Calculated properties

S substituting for O (next to 3 Hf and 3 Zr) in Hf3Zr9O4 (R32) (1 in 8) was studied in r²SCAN, where its density of states within about 0.4 eV of the Fermi level equals 0.548 states/eV per atom.
A Mg_Sc center (3-fold site) in Sc₂Ge₃S₃Te₃ (R3m, no. 160) (1 of 6 replaced) was studied in rVV10, where its density of states within about 0.4 eV of the Fermi level equals 0.166 states/eV per atom.
Within MS-B86bl, an Al_Si center (next to 3 Ge, 2 Si and 5 W) in ordered WGe₀.₇₅Si₁.₂₅ (Amm2, no. 38) (20% Al substitution) is found to have a density of states within about 0.4 eV of the Fermi level of 0.249 states/eV per atom.
Within HSE06, TaW₃Mo₂N₆ (P3m1, no. 156) is found to have a density of states within about 0.4 eV of the Fermi level of 0.537 states/eV per atom.